Calculated properties

According to PBE+D3(BJ), ordered GaTe<sub>0.25</sub>Se<sub>0.25</sub>S<sub>0.5</sub> (space group P3m1) (+1.6% isotropic strain within the (0001) plane) (remark: doubtful: the gap is so narrow that the bands may be inverted) has a directionally averaged hole effective mass (harmonic mean) of 0.211 m_0.

According to LDA, ordered Al<sub>0.8</sub>Ga<sub>0.2</sub>N (space group R3m) has a directionally averaged hole effective mass (harmonic mean) of 0.699 m_0.

According to PBEsol, ordered Ba<sub>0.5</sub>Sr<sub>0.5</sub>ZrO<sub>3</sub> (space group Imm2) (-3% isotropic strain within the (010) plane) (remark: doubtful) has a directionally averaged hole effective mass (harmonic mean) of 2.243 m_0 and an elastic strain energy of 30.71 meV/atom.

At the PBEsol level, chalcopyrite AgInS2 (space group I-42d) (remark: doubtful: the gap is so narrow that the bands may be inverted) shows a directionally averaged hole effective mass (harmonic mean) of 0.142 m_0.